Simulation summary

When the PF₂ + H⁻ channel of DEA to gaseous PHF₂ is calculated with r2SCAN-D4//ωB97X-D3(BJ) (remark: not checked against measurements), the thermochemical threshold energy at 0 K is 2.32 eV.
We ran ωB97M-V//PBE0-D3(BJ) on the gas-phase reaction GeEtCl3 → GeEtCl2 + Cl and found that its bond dissociation enthalpy at 298 K is 390.1 kJ/mol, its Gibbs energy of reaction at 298 K and 1 bar is 348 kJ/mol, its Gibbs energy of reaction at 500 K and 1 bar is 320 kJ/mol and its Gibbs energy of reaction at 700 K and 1 bar is 291 kJ/mol.
When the (011) surface of PtSi (Pnma) (outer planes as cut: Pt2/Pt2/Si2/Si2 at depths of 0.0/0.4/1.2/2.2 Å, axes: 5.7 × 3.6 × 6.0 Å) is calculated with rev-vdW-DF2 (remark: not checked against measurements), the work function is 5.21 eV. Experiment gives PtSi (Pnma) a work function of 4.97 eV.
We ran HSE06 on P_Si–O_C in 4H-silicon carbide (P6₃mc) (4H polytype, charge +2, spin 1/2, on the hexagonal site of C and the quasi-cubic site of Si, about Cs symmetry, nucleus: P with 3 C at 1.78 to 1.79 Å, part of the defect and with the most spin) (remark: the isotropic part lacks core polarization) and found that its principal ³¹P hyperfine value (smallest in size) is 651 MHz, its principal ³¹P hyperfine value (middle in size) is 651 MHz and its principal ³¹P hyperfine value (largest in size) is 1310 MHz.
When interstitial Al in amorphous AlN (average of the lowest-energy sites of the cells) is calculated with DD-PBE0 on r2SCAN geometries (remark: not checked against measurements; a learned potential made the glass; an electronic state is unsure; a charge between them is left out, as it didn't stay on the guest), the transition level above valence band (+3/+1) is 2.21 eV.
We ran PBEsol (partly with r2SCAN force constants) + T-matrix and Boltzmann transport on the point defect Mg_Ga in gallium phosphide (GaP) (charge state -1, free-carrier scattering neglected, defect concentration 1 × 10²⁰ cm⁻³) (remark: the same calculation in r2SCAN missed its lab check on dopants that give free carriers; the defect's scattering is probably a little low) and found that its reduction of the lattice thermal conductivity at 300 K is 46 % and its added thermal resistivity at 300 K is 8.7 m K/kW.
We ran HSE06 ΔSCF on an O atom (bonded to 2 Zr at 2.03 to 2.09 Å and 1 Hf at 2.12 Å; 4.1 Å into the amorphous Hf0.5Zr0.5O2 from the SiO2/Hf0.5Zr0.5O2 interface nearest the channel's upper face) in a stack of Hf₀.₅Zr₀.₅O₂/SiO₂ (IL)/Si(001) (remark: atoms' shifts narrowly missed their lab check; one small model of the interface; includes this model's interface dipole) and found that its core-level O 1s binding-energy shift (relative to the mean line inside the amorphous SiO2 on the channel's upper face) is -1.11 eV.
When the gas-phase dissociation SiEtF3⁺ → SiF3 + C2H5⁺ is calculated with ωB97M-V//ωB97X-D3(BJ) (remark: not checked against measurements), the dissociation energy at 0 K is 1.43 eV.
We ran r2SCAN on Si on In's site near the interface of amorphous HfO2 on amorphous In2O3 (3.1 Å into the amorphous In2O3 from interface 1) (remark: one site in one model; the glass itself may hold the carrier; includes a wider rearrangement of the stack; the same calculation in HSE06 missed its lab check) and found that its transition level above valence band of amorphous In2O3 (+3/+1) is 0.51 eV.
When monoclinic ZrO₂ (P21/c) (coherent with the (001) plane of the polar phase at 0% biaxial strain, in its own most stable orientation) is calculated with r2SCAN+rVV10, the monoclinic angle is 98.5 degrees, the volume per cation site is 34.75 Å³ and the mean in-plane stress (positive if tensile) is -0.8 GPa.
We ran r2SCAN+rVV10 on the reaction SiH2(g) + Cl* → SiH2Cl* (insertion in a surface bond) at a surface Ge atom next to Ge on Si(001) surface with a 2×1 surface unit cell and Cl termination (lateral cell area of 2.36 nm²) (remark: a structure isn't fully relaxed) and found that its zero-point correction to the transition-state energy (relative to the separated reactants) is 0.16 eV, its zero-point correction to the adsorption energy before reaction is 0.16 eV and its zero-point correction to the reaction energy (from the separated reactants to the product) is 0.18 eV.
We ran r2SCAN+rVV10 on rescaled rev-vdW-DF2 geometries on one H atom filling a single Al vacancy 4.4 Å beneath the Al/Ir-terminated (110) facet of IrAl (H sits at the side of the vacancy, whose formation is included) (remark: the same calculation in rev-vdW-DF2 missed its lab check on pure metals) and found that its substitution energy (H taken from gaseous ½ H2, Al returned to solid Al) is 2.93 eV.
When the gas-phase ligand exchange Ru(C2H5)Cp(CO)2 + Al(CH3)2Cl → RuCpCl(CO)2 + Al(C2H5)(CH3)2 is calculated with PBE0-D3(BJ)//ωB97X-D3(BJ) (remark: not checked against measurements), the activation enthalpy at 298 K (from separated reactants, singlet path) is 118.6 kJ/mol.
We ran rev-vdW-DF2//r2SCAN+rVV10 on the reaction [C5H12O2Si]H* + RuO4 → [C5H12O2Si]ORuO2(OH)* at a full inhibitor layer of trimethoxy(propyl)silane (bound by Si(nPr)(OMe)3 + H* → SiC5H13O2* + CH4O; 2.8 per nm²), less one molecule per cell, on non-crystalline SiO₂ with 4.1 surface OH groups per square nanometer (slab cell with a surface area of 1.45 nm²) (remark: not checked against measurements; one patch of a glass that a learned potential made; the slab has a lower form) and found that its transition-state energy (relative to the separated reactants) is 0.37 eV, its activation barrier (from the adsorbed state) is 0.92 eV and its reaction energy (from the separated reactants to the adsorbed products) is -1.37 eV.
We ran DLPNO-CCSD(T)/CBS//B3LYP-D4 plus ωB97M-V/SMD solvation on the cleavage of the Si–Ge bond by aqueous F⁻ in the SiH(OH)₂-GeH₃ cluster model of SiGe (explicit solvation by 3 further H2O, 1 mol dm⁻³ etchant, by an associative mechanism) (remark: this method missed its lab check; in ωB97M-V/SMD it lies below a neighboring minimum, so is no barrier from that side) and found that its Gibbs energy of the second transition state relative to the separated reactants (Si-Ge breaks, 25 °C) is 26.4 kJ/mol.
When PhEt adsorbed on Ru(10-15) (PhEt: ethylbenzene) is calculated with RPBE//rev-vdW-DF2 (remark: the same calculation in rev-vdW-DF2 missed its lab check on binding energies), the harmonic free energy of adsorption at 10 Pa (200 °C) is 0.60 eV, the harmonic free energy of adsorption at 10 Pa (300 °C) is 0.89 eV and the harmonic free energy of adsorption at 10 Pa (400 °C) is 1.18 eV.
When the point defect Nb_Ga in gallium arsenide (GaAs) (neutral defect with 2 unpaired electrons, concentration 1 × 10²⁰ cm⁻³) is calculated with r2SCAN + T-matrix and Boltzmann transport (remark: this method missed its lab check; leaves out scattering by the defect's spin or reorientation), the lattice thermal conductivity at 300 K (free paths limited by boundaries to 20 nm) is 6.26 W/(m K), the lattice thermal conductivity at 300 K (free paths limited by boundaries to 100 nm) is 12.9 W/(m K) and the lattice thermal conductivity at 300 K (free paths limited by boundaries to 1000 nm) is 22.7 W/(m K).
We ran rev-vdW-DF2 on the reaction CHCCCHCHC* → CCHCHC* + CHC* on Ir(211) and found that its C-C distance in the transition state (breaking bond) is 1.76 Å, its magnitude of the transition state's imaginary frequency (rigid slab) is 273 cm-1, its net Bader charge on the adsorbate in the transition state is -0.95 e and its zero-point correction to the forward barrier is -0.08 eV.
When an In atom (bonded to 5 O at 2.11 to 2.27 Å) in In-Ga-Zn oxide (amorphous, 3:1:1 metal atomic ratio) (non-defective cell, melt-quench realization 1) is calculated with r2SCAN (remark: such values missed their lab check, which had only other elements; a learned potential made the glass), the quadrupole coupling C_Q of ¹¹⁵In is -107 MHz and the field-gradient asymmetry η is 0.42.
We ran r2SCAN on interstitial O in amorphous In-Zn oxide (In:Zn = 5:1) (at a site where it rests at charge 0 as a peroxide ion, with O bonded to In at 2.31 Å, In at 2.36 Å, In at 2.42 Å, and O bonded to Zn at 2.06 Å, In at 2.20 Å, In at 2.39 Å, Fermi level at the conduction band minimum, against ½O2) (remark: a learned potential made the glass; not checked against measurements, and a related check on crystals missed; one site in one model) and found that its formation energy (charge 0) is 0.39 eV and its formation energy (charge -2) is -0.01 eV.
When the reaction [C6H4N3]* + HfCp(NMe2)3 → NMe2* + [C6H4N3]Hf(C5H5)(NMe2)2 (HfCp(NMe2)3 = (cyclopentadienyl)tris(dimethylamido)hafnium) at a full inhibitor layer of benzotriazole (bound by benzotriazole + NH2* → C6H4N3* + NH3; 3.4 per nm²) on amorphous Si3N4 with 4.3 NH2 and 4.3 NH per nm² (1.16 nm² cell, gas at 10 Pa) is calculated with transition-state theory on HSE06-D3(BJ)//r2SCAN+rVV10 (remark: not checked against measurements; from a constrained structure, not a true saddle; its edge-sharing tetrahedra may be unusually reactive; one patch of a glass that a learned potential made; the slab has a lower form; with estimated vibrations), the Arrhenius activation energy of the reaction from the adsorbed state (250 °C) is 5.38 eV, the log10 of the rate constant of the reaction from the adsorbed state in s⁻¹ (250 °C) is -40.8 and the log10 of the reaction probability per collision (250 °C) is -53.2.
We ran r2SCAN+rVV10 on an N atom (bonded to 2 H and C, and to Hf of the surface; donating an H bond to O) of intact adsorbed aniline on bare monoclinic HfO2(001) (coverage 0.95 per nm²) (remark: the surface is metastable, as it has a lower form) and found that its bond length N-H is 1.02 Å, its bond length N-C is 1.44 Å, its bond length N-Hf (to the surface) is 2.37 Å, its hydrogen-bond length from H to its acceptor (donated to O) is 2.15 Å and its height above the adsorbate-free surface's top heavy atom is 1.2 Å.
When gaseous MoO2(CH3N(CH3)NH)Cl is calculated with ωB97X-D3(BJ), the dipole moment is 7.06 D.
We ran rev-vdW-DF2 on a bilayer of α-In2Se3-type In2S3 (fourfold side down) in AbBcA CaAbC stacking (stacking notation starts at the bottom, capitals mark anions) (remark: not checked against measurements; rough, as the gap is nearly or fully closed; a layer's own planes slip at some shifts, so it may keep its form only by symmetry; sensitive to the choice of valence shells) and found that its energy relative to AbBcA BcCaB stacking is 5 meV per unit cell and its interlayer spacing between the facing atomic planes is 2.988 Å.
We ran PBEsol on rescaled r2SCAN geometries on a free-standing 0.64 nm thick (001) film of titanium disilicide (TiSi₂) (Fddd) (a < b < c setting, 3 atomic layers thick, ordered F adlayer on the top surface at 5.1 atoms/nm², T = 300 K, transport along [100]) (remark: not checked against measurements; functionals differ widely on its moments) and found that its ballistic conductance per width is 3.96 G₀/nm, its ballistic conductance per cross-sectional area is 0.482 ×10¹⁵ S/m², its ratio to the bulk's ballistic conductance per area is 0.717, its ratio to the bulk's conductivity (at the same constant relaxation time) is 0.354 and its ratio to the clean film's ballistic conductance (along the same crystal direction) is 0.774.
We ran optB88-vdW//r2SCAN+rVV10 on the reaction [C2H5O]* + Ru(dmbd)(CO)3 → [C2H5O]Ru(dmbd)(CO)2* + CO (Ru(dmbd)(CO)3 = tricarbonyl(2,3-dimethylbutadiene)ruthenium) at a full inhibitor layer of ethanol (bound by EtOH → C2H5O* + ½ H2; 6.7 per nm²), less one molecule per cell, on clean TiN (100) facet (slab cell with a surface area of 1.78 nm²) (remark: not checked against measurements) and found that its reaction energy (from the separated reactants to the separated products) is 1.38 eV.
When polar orthorhombic (Pca21) ZrO2 with Y on 6.25% of the cation sites and compensating vacancies on 1.56% of the O sites ((111) film at -3% biaxial strain, one quasi-random Zr30Y2O63 cell) is calculated with r2SCAN+rVV10 (remark: not checked against measurements), the mean static permittivity (at fixed strain) is 26.0, the static permittivity normal to the film (at fixed strain) is 26.0, the mean optical permittivity is 4.98, the static permittivity along the long axis a (at fixed strain) is 20.2, the static permittivity along b (at fixed strain) is 24.8 and the static permittivity along the polar axis c (at fixed strain) is 33.0.
We ran ωB97M-V//ωB97X-D3(BJ) on the gas-phase dissociative ionization e⁻ + AlMe2(NHtBu) → AlMe(NHtBu)⁺ + CH3 + 2 e⁻ (remark: not checked against measurements) and found that its thermochemical threshold energy at 0 K is 9.36 eV.
We ran r2SCAN + Boltzmann transport with a constant mean free path on Hf₃Ir₅B₂ (P4/mbm) (at the r2SCAN equilibrium geometry) (remark: not checked against measurements) and found that its transverse orbital magnetoresistance Δρ/ρ (averaged over three axes, with field times mean free path at 100 T nm) is 0.98 %, its transverse orbital magnetoresistance Δρ/ρ (averaged over three axes, with field times mean free path at 1000 T nm) is 66 %, its longitudinal orbital magnetoresistance Δρ/ρ (averaged over three axes, with field times mean free path at 100 T nm) is 0.42 % and its longitudinal orbital magnetoresistance Δρ/ρ (averaged over three axes, with field times mean free path at 1000 T nm) is 15 %.
We ran r2SCAN-D4//PBE0-D3(BJ) on the gas-phase reaction Ir(Me-amd)(C2H4)2 → Ir(C2H4)2 + Me-amd (Me-amd: N,N'-dimethylacetamidinato) (remark: not checked against measurements) and found that its bond dissociation enthalpy at 298 K is 318.5 kJ/mol.
We ran r2SCAN on B on Mg's site next to F on O's site in MgO (Fm-3m) (in its lowest form at each charge) (remark: not checked against measurements) and found that its relaxation volume (charge +2, Fermi level at the valence band top) is 5.4 Å³, its relaxation volume (charge +2, Fermi level at the conduction band bottom) is 25.0 Å³, its slope of the formation energy with tensile biaxial strain in the (001) plane (charge +2, Fermi level at the valence band top, minimum over orientations) is -103 meV/%, its slope of the formation energy with tensile biaxial strain in the (001) plane (charge +2, Fermi level at the valence band top, maximum over orientations) is -65 meV/%, its slope of the formation energy with tensile strain under uniaxial stress along [110] (charge +2, Fermi level at the valence band top, minimum over orientations) is -70 meV/% and its slope of the formation energy with tensile strain under uniaxial stress along [110] (charge +2, Fermi level at the valence band top, maximum over orientations) is -9 meV/%.
We ran rev-vdW-DF2 on the (110) face of niobium with one ruthenium atom incorporated substitutionally in its first atomic layer and found that its height of Ru above the clean surface's top atoms is -0.23 Å, its displacement of Ru from the lattice site is 0.23 Å, its distance from Ru to the nearest Nb is 2.58 Å, its Bader charge of Ru is -1.12 e and its largest displacement of a host atom is 0.05 Å.